## Cr2Ni9Ga (P4/mmm)
r2SCAN + SOC results
orbital moment of Cr for c-axis magnetisation: 0.004 Bohr magnetons
Cr orbital magnetic moment (spin quantization axis along a): 0.004 Bohr magnetons

## MnRu5Ga4 (#123)
r2SCAN + SOC results
orbital moment of Mn for c-axis magnetisation: 0.029 Bohr magnetons
Mn orbital magnetic moment (spin quantization axis along a): 0.024 Bohr magnetons

## Mn2FeRh9 (P4/mmm)
r2SCAN + SOC results
orbital moment of Mn for c-axis magnetisation: 0.020 Bohr magnetons
orbital moment of Fe for c-axis magnetisation: 0.057 Bohr magnetons
m_orb(Mn) for M ∥ [110]: 0.023 Bohr magnetons
m_orb(Fe) for M ∥ [110]: 0.062 Bohr magnetons

## Ta4FeP (#124)
r2SCAN + SOC results
Ta orbital magnetic moment (spin quantization axis along a): 0.005 Bohr magnetons

## ScMnRuAl (#216)
r2SCAN + SOC results
m_orb(Mn) for M ∥ [1 −1 1]: 0.021 Bohr magnetons
m_orb(Ru) for M ∥ [1 −1 1]: -0.003 Bohr magnetons
m_orb(Mn) for M ∥ [110]: 0.021 Bohr magnetons
m_orb(Ru) for M ∥ [110]: 0.001 Bohr magnetons

## Sc2CoAgSn2 (#156)
r2SCAN + SOC results
orbital contribution to the Co magnetic moment with spins oriented along [−0.39 −0.79 1]: 0.088 Bohr magnetons

## SrLaFeO4 (#107)
r2SCAN + SOC results
orbital moment of Fe for c-axis magnetisation: 0.017 Bohr magnetons
m_orb(Fe) for M ∥ [110]: 0.017 Bohr magnetons

## Sc2Mn3Ni (#12)
r2SCAN + SOC results
orbital contribution to the Ni magnetic moment with spins oriented along [1 0 −0.10]: 0.010 Bohr magnetons